Calculated properties

- bixbyite indium(III) oxide in No. 206, Oᵢ–Si_In complex, charge 0, spin 1/2, on the In site with 6 O at a mean 2.19 Å, about C1 symmetry, nucleus: In with 6 O at 2.07 to 2.28 Å, 2.07 Å from the atom with the most spin: HSE (remark: this charge is never the stable one; the isotropic part lacks core polarization) A_iso(¹¹⁵In) -101 MHz, anisotropic ¹¹⁵In hyperfine interaction constant b (A∥ = a + 2b) -2.47 MHz
- IGZO in No. 10, point defect Mn_Ga, Ga and Zn ordered in rows, charge 0, spin 2, about Cs symmetry, nucleus: In with 6 O at 2.15 to 2.27 Å, 3.66 Å from the atom with the most spin: HSE (remark: the isotropic part lacks core polarization) A_iso(¹¹⁵In) 7.80 MHz, anisotropic ¹¹⁵In hyperfine interaction constant b (A∥ = a + 2b) 0.67 MHz